YBeTaO₅ [C2/c, no. 15] by r2SCANh => calculated least direct gap 5.20 eV, calculated band gap with spin-orbit coupling 5.15 eV, density 6.57 g/cm³, energy above competing phases 102 meV/atom
Zn₃TeSe₂ [Imm2, no. 44] by HSE => calculated least direct gap 2.06 eV, calculated band gap with spin-orbit coupling 1.90 eV